At the r²SCAN level, monoclinic strontium bismuth scandium oxide Sr2BiScO6 (P21/c) (at 600 K) shows a median free path ℓ of the phonons that carry heat of 25 nm, a v_median of heat-carrying phonons of 3.1 km/s and a median heat-carrier lifetime of 5.7 ps. At the r²SCAN level, cubic manganese cobalt boride Mn3Co20B6 (Fm-3m) (at 300 K) shows a median free path ℓ of the phonons that carry heat of 39 nm, a v_median of heat-carrying phonons of 3.3 km/s and a median heat-carrier lifetime of 9.9 ps.